crystal; symmetry; case; theory; result
ZnRbP; P-6m2; -; PET-MAD-S 1.6 (machine-learned potential); "elastic stiffness coefficient c44 17.56 GPa; isotropic Poisson ratio (VRH) 0.215; polycrystalline P-wave velocity 4.532 km s⁻¹; transverse elastic wave velocity in the polycrystal 2.732 km s⁻¹; ΘD (elastic) 304.1 K"
Hg2Zn3SSe4; R3m; -; MACE-MPA-0 (machine-learned potential); "elastic stiffness coefficient c44 16.11 GPa; isotropic Poisson ratio (VRH) 0.333; polycrystalline P-wave velocity 3.532 km s⁻¹; transverse elastic wave velocity in the polycrystal 1.769 km s⁻¹; ΘD (elastic) 200.2 K"
Zn4STe3; R3m; -; MACE-MPA-0 (machine-learned potential); "elastic stiffness coefficient c44 18.01 GPa; isotropic Poisson ratio (VRH) 0.307; polycrystalline P-wave velocity 3.788 km s⁻¹; transverse elastic wave velocity in the polycrystal 2.000 km s⁻¹; ΘD (elastic) 220.6 K"
AlCo2Mo; Fm-3m; -; GGA-PBEsol; "elastic stiffness coefficient c44 129.8 GPa; maximum atom-resolved spin moment 1.053 μ_B; isotropic Poisson ratio (VRH) 0.358"
Re4WTi5; P4/mmm; at a pressure of 4 GPa; MACE-MPA-0 (machine-learned potential); "elastic stiffness coefficient c44 66.19 GPa; isotropic Poisson ratio (VRH) 0.377; polycrystalline P-wave velocity 5.163 km s⁻¹; transverse elastic wave velocity in the polycrystal 2.293 km s⁻¹; ΘD (elastic) 312.4 K"
Sr4N2FCl; R-3m; -; PET-MAD-S 1.6 (machine-learned potential); "elastic stiffness coefficient c44 28.42 GPa; isotropic Poisson ratio (VRH) 0.243; polycrystalline P-wave velocity 4.659 km s⁻¹; transverse elastic wave velocity in the polycrystal 2.716 km s⁻¹; ΘD (elastic) 324.7 K"
B2 VRu; Pm-3m; started as CsCl type; r²SCAN; "elastic stiffness coefficient c44 103.4 GPa; isotropic Poisson ratio (VRH) 0.356; polycrystalline P-wave velocity 6.414 km s⁻¹; transverse elastic wave velocity in the polycrystal 3.031 km s⁻¹; ΘD (elastic) 427.9 K"
ZnCoBa2N; P4/mmm; -; SevenNet-l3i5 (machine-learned potential); "elastic stiffness coefficient c44 15.40 GPa; isotropic Poisson ratio (VRH) 0.260; polycrystalline P-wave velocity 3.704 km s⁻¹; transverse elastic wave velocity in the polycrystal 2.111 km s⁻¹; ΘD (elastic) 239.1 K"
TiLiSe2; P-3m1; at a pressure of 4 GPa; PET-OMat-S (machine-learned potential); "elastic stiffness coefficient c44 46.31 GPa; isotropic Poisson ratio (VRH) 0.238; polycrystalline P-wave velocity 4.888 km s⁻¹; transverse elastic wave velocity in the polycrystal 2.867 km s⁻¹; ΘD (elastic) 365.4 K"
Heusler GaRu2Ti; -; -; r²SCAN; "elastic stiffness coefficient c44 111.5 GPa; isotropic Poisson ratio (VRH) 0.312; polycrystalline P-wave velocity 6.199 km s⁻¹; transverse elastic wave velocity in the polycrystal 3.242 km s⁻¹; ΘD (elastic) 448.4 K"
CuPt8; I4/mmm; cell parameters taken from Rh8Cu; PET-OMat-S (machine-learned potential); "elastic stiffness coefficient c44 137.7 GPa; isotropic Poisson ratio (VRH) 0.382; polycrystalline P-wave velocity 4.811 km s⁻¹; transverse elastic wave velocity in the polycrystal 2.105 km s⁻¹; ΘD (elastic) 294.5 K"
AlZn5Ag4; P4/mmm; -; MACE-MPA-0 (machine-learned potential); "elastic stiffness coefficient c44 25.06 GPa; isotropic Poisson ratio (VRH) 0.371; polycrystalline P-wave velocity 3.594 km s⁻¹; transverse elastic wave velocity in the polycrystal 1.630 km s⁻¹; ΘD (elastic) 216.9 K"